Crystal & System & Functional & Remark & Initial-state N 1s core-level shift relative to the mean line inside amorphous Si$_3$N$_4$ [eV] \\
\hline
amorphous Si$_3$N$_4$ with an amorphous Al$_2$O$_3$ overlayer & model's only N atom bonded to three Al and one Si in the amorphous Si3N4 in a stack & PBEsol on HSE06 geometries & atoms' shifts narrowly missed their lab check; one small model of the interface & -0.02 \\